DFT results

formula & symmetry & functional & product of resistivity and electron mean free path in the ab plane [10⁻¹⁶ Ω m²] & bulk resistivity × MFP, c direction [10⁻¹⁶ Ω m²] \\
\hline
tetragonal Al2CuTi & P4/mmm & DFT-PBEsol & 15.71 & 9.868 \\
tetragonal TiW2 & I4/mmm & DFT-PBEsol & 5.412 & 11.89 \\